First-principles data

Formula, Symmetry, Case, Method, Remark, Result
RhIn₂, "Fm3̄m, cubic", "(111) slab, slab thickness = 10.9 Å", LDA+SOC, doubtful: it includes the strain energy of another functional's geometry, surface formation energy 1.01 J m⁻²
Hf₂V₂C₃N, "Pmmm, orthorhombic", -, PBEsol+DMFT, -, largest lasting magnetic moment of any d shell in the paramagnetic regime 0.533 μB; highest instantaneous on-site magnetic moment of the d electrons 1.830 μB
Hf2PtS3Se3, Cm, "sheet, 2 layers", HSE06+D3, -, computed lowest direct band-gap energy E_dir 1.562 eV
CaLaY₂C₈, "Imma, orthorhombic", -, r2SCAN, -, mean atomic volume 15.2 Å3/atom
K₄BiSb₃S₄Se₄, "Cm, monoclinic", -, PBEsol, -, average distance from Bi to its 6 nearest neighbors 2.870 Å; average distance from Sb to its 6 nearest neighbors 2.831 Å
Sc₆IrSb₂, "P31m, trigonal", "neutral vacancy on the scandium sublattice (12-fold site), simulation box of 27 atoms", rMS-RPBEl, -, D(E) averaged from about 0.4 eV below to about 0.4 eV above EF 0.901 states/eV per atom
Ta₃Nb₂TiC₆, "P1̄, triclinic", "neutral titanium antisite on the tantalum site (site 2 of 2), simulation box of 24 atoms", LDA, -, D(E) averaged from about 0.4 eV below to about 0.4 eV above EF 0.343 states/eV per atom
zinc tin trioxide, "R32, rhombohedral", -, rigid-ion Morse (force field), -, Hill shear modulus 75.71 GPa; Hill Young's modulus EH 196.2 GPa; C11 269.0 GPa; C12 113.0 GPa; C13 97.88 GPa; C33 286.0 GPa
Hf5Si3, P63/mcm, "Rh substituting for Hf (15-fold site), 1 in 20", PBEsol, -, D(E) averaged from about 0.4 eV below to about 0.4 eV above EF 0.540 states/eV per atom
Sr2In7Ge, P-4m2, -, r2SCAN, -, cell length a 4.960 Å; unit-cell edge length c 11.66 Å
Hf2N2O, P21/m, "(010) surface, 5.1 Å film", HISS, -, E_vac − E_VBM 4.90 eV
manganese gallium oxide, "C2/m, monoclinic", "(010) slab, slab thickness = 7.5 Å", PBEsol, not the ground state, magnetization M 0.71 μB per atom
Sr₂CaV₂O₈, "Cm, monoclinic", -, LDA, doubtful: it includes the strain energy of another functional's geometry, mixing enthalpy with respect to C2/m Ca₃V₂O₈ and C2/m Sr₃V₂O₈ 4.782 meV atom⁻¹
RbKAgP, "Amm2, orthorhombic", "strontium at the rubidium position, 1 of 8 replaced", HSE06, doubtful, substitutional energy 0.16 eV
MgZn₅S₄Se₂, "Cm, monoclinic", "neutral interstitial copper, simulation box of 24 atoms", r2SCAN+D4, -, computed max. energy gap near EF 1.779 eV; computed ε(lowest unoccupied) − ε(highest occupied) 0.000 eV
Co₃Si, "P6₃/mmc, hexagonal", -, PBEsol+DMFT, -, largest lasting magnetic moment of any d shell in the paramagnetic regime 0.274 μB; highest instantaneous on-site magnetic moment of the d electrons 1.435 μB